Simulation summary

tetragonal Ca$_2$Pd$_4$Sn$_3$As in No. 115 by r²SCAN => plasma frequency ω$_p$ 4.68 eV, RMS Fermi velocity 6.31 ×10⁵ m/s, λ × ρ$_0$ 14.9 ×10⁻¹⁶ Ω m², minimum plasma frequency 2.85 eV, maximum Drude plasma frequency 5.37 eV, resistivity–mean free path product along the best axis 11.2 ×10⁻¹⁶ Ω m²